Simulation summary

Crystal, System, Functional, Remark, Work function of the unfunctionalized surface [eV]
Al(111) (clean surface), "ordered monolayer of the thiol C12H23F3S (R-SH → RS* + ½ H2, R = 12,12,12-trifluorododecyl), Γ = 3.63 molecules nm⁻², 1/cell", r²SCAN+rVV10 on rev-vdW-DF2 geometries, not checked against measurements, 4.17